First-principles data

| formula | symmetry | case | theory | remark | result |
|---|---|---|---|---|---|
| VTaO5 (11-2) | P2_1/c, monoclinic | outermost layer 2 O, subsurface half a layer of O and 2 V, from the bulk band edges | r2SCAN meta-GGA | - | conduction band minimum below the vacuum level 6.86 eV |
| RhLiF6 (01-12) | R-3, rhombohedral | outermost layer F, subsurface 2 F | r2SCAN meta-GGA | - | occupied surface-state energy referenced to the valence band top 0.17 eV; azimuthally averaged tensile surface stress 0.2 N/m |
| barium tungstate | P2_1/c, monoclinic | Pm replacing Ba, Wyckoff 4e, x = 0.5, y = 0.56, z = 0.85 | HSE06 hybrid DFT | further charges may be stable; 4f levels left out | trap level Et − Ev (+/0) 4.37 eV; trap depth Ec − Et (+/0) 0.77 eV |
| vacancy-ordered double perovskite cesium hexaiodotellurate | - | Nb replacing Te, chemical potential limit: equilibrium with host decomposition phases | r2SCAN+rVV10 with HSE06 band edges | - | E_form at the VBM (q = +1) -0.66 eV; E_form at the VBM (q = 0) 0.14 eV; E_form at the VBM (q = -1) 1.92 eV |
| La2Ba2Se5 (100) | Cmce, orthorhombic | outermost layer Ba, subsurface 2 Se | r2SCAN+rVV10 | - | surface energy γ 0.59 J m-2 |
| Cu0.75Ni0.25Nb2O6 | Pbcn, orthorhombic | random-alloy phase | r2SCAN+U | - | enthalpy of formation -2.54 eV per atom |
| Zr3HfO8 | I-42m, tetragonal | Zr-site vacancy, Wyckoff site 2b, x = 0, y = 0, z = 0.5, growth conditions minimizing the defect formation energy | r2SCAN with HSE06 band edges | - | formation energy for EF in the middle of the band gap 1.64 eV |
| Rh3LaSi2 | Imma, orthorhombic | Rh_Si + Si_Rh antisite pair, charge: 0 | r2SCAN meta-GGA | - | swap energy ΔE_swap for two nearby atoms 3.70 eV |
| rhombohedral cuprous ferrite (11-20) | - | outermost layer CuFeO2, subsurface CuFeO2 | r2SCAN+U | - | shift of the outer Cu atoms toward the vacuum, relative to the slab midplane -0.16 angstrom; shift of the outer Fe atoms toward the vacuum, relative to the slab midplane -0.19 angstrom; shift of the outer O atoms toward the vacuum, relative to the slab midplane -0.04 angstrom |
| TiTlLi3S4 | P-43m, cubic | self-trapped hole polaron | r2SCAN+rVV10 | - | polaron binding energy 0.55 eV; level position above the VBM 1.19 eV; lattice deformation energy 0.64 eV |
| Ti2Ca3O7 (110) | Cmc2_1, orthorhombic | outermost layer O (out of CaO), subsurface Ca (out of CaO) and O | r2SCAN meta-GGA | - | shift of the outer O atoms toward the vacuum, relative to the slab midplane -0.25 angstrom |
| ScCuSrTe2S (011) | Cmcm, orthorhombic | outermost layer Cu, subsurface Te | r2SCAN meta-GGA | - | shift of the outer Cu atoms toward the vacuum, relative to the slab midplane -0.52 angstrom |
| NbMg2N3 | C2/c, monoclinic | N-site vacancy, site (0.16, 0.43, 0.07), multiplicity 8, Wyckoff letter f | r2SCAN with HSE06 band edges | further charges may be stable | ZPL position for electron capture by a center of charge +2 1.38 eV; Franck-Condon shift dFC for capture of an electron by a center of charge +2 0.56 eV; mean phonon energy ħω for electron capture at q = +2 59 meV; Huang–Rhys factor S (lower bound, electron capture, q = +2) 9.5; classical activation energy for non-radiative electron capture by a centre of charge +2 0.30 eV; luminescence band maximum for radiative capture of an electron by the defect with charge +2 0.82 eV |
| sillenite bismuth silicon oxide | - | Ni replacing Bi | r2SCAN with HSE06 band edges | - | number of unpaired electrons (q = +1) 0.00; number of unpaired electrons (q = 0) 1; number of unpaired electrons (q = -1) 2; number of unpaired electrons (q = -2) 1; number of unpaired electrons (q = -3) 0.00 |
| chalcopyrite AlGaAs2 | I-42d, tetragonal | As-site vacancy | r2SCAN with HSE06 band edges | further charges may be stable | trap level Et − Ev (3+/+) 0.13 eV; trap depth Ec − Et (3+/+) 1.95 eV; trap level Et − Ev (+/-) 0.97 eV; trap depth Ec − Et (+/-) 1.11 eV; trap level Et − Ev (-/3-) 1.74 eV; trap depth Ec − Et (-/3-) 0.34 eV |
| Nb4SrO6 (101) | P4/mmm, tetragonal | outermost layer NbO (out of NbO2), subsurface Nb (out of SrNb), NbO2 and SrNb | r2SCAN meta-GGA | - | work function Φ 2.94 eV |
| SnTe5 | C2/m, monoclinic | - | r2SCAN+rVV10 | - | monolayer thickness t (top to bottom atomic plane) 3.61 angstrom; relaxation strain of the exfoliated layer -0.2 %; interlayer distance in the bulk crystal 6.70 angstrom; shortest interlayer contact 3.88 angstrom |
| AgHg2BS4 | Pmn21 | F on S's site, site 4b at 0.21 0.68 0.58 | r2SCAN with HSE06 band edges | - | trap level Et − Ev (+/-) 1.12 eV; trap depth Ec − Et (+/-) 0.52 eV |
| ZnY2O4 (311) | C2/m, monoclinic | outermost layer 2 Y, subsurface ZnO4 | r2SCAN meta-GGA | - | shift of the outer Y atoms toward the vacuum, relative to the slab midplane -0.27 angstrom |
| Al2Pt2Ca (101) | I4/mmm, tetragonal | outermost layer Ca, subsurface Al | r2SCAN meta-GGA | - | work function Φ 2.60 eV |
| CsFSI (10-1) | P2_1/c, monoclinic | outermost layer O, subsurface N, from the bulk band edges | HSE06 hybrid DFT | - | conduction band minimum below the vacuum level 1.18 eV |
| P-AlTi3C (110) | - | outermost layer half a layer of Ti, subsurface TiAlC | r2SCAN meta-GGA | - | work function Φ 2.70 eV |
| Ce2NCl3 | Ibam | (011) surface, ending in Ce over Cl, from the bulk band edges | r2SCAN+U | - | conduction band minimum below the vacuum level 1.68 eV |
| 4H-silicon carbide | - | interstitial Ni | HSE06 hybrid DFT | further charges may be stable | ZPL position for electron capture by a center of charge +1 2.47 eV; Franck-Condon shift dFC for capture of an electron by a center of charge +1 0.39 eV; mean phonon energy ħω for electron capture at q = +1 92 meV; Huang–Rhys factor S (lower bound, electron capture, q = +1) 4.2; classical activation energy for non-radiative electron capture by a centre of charge +1 2.82 eV; luminescence band maximum for radiative capture of an electron by the defect with charge +1 2.09 eV |